Computed values

Compound	Symmetry	System	Method	Remark	Result
(1 0 0)-oriented NbPd surface	#12	4.5 Å thick film	HSE06 hybrid DFT	-	theoretical band gap 0.00 eV
Ag₄InBi	#216	Cd_In, on 1 of 4 sublattice sites	HSE06 hybrid DFT	doubtful: it includes the strain energy of another functional's geometry	substitution energy 0.08 eV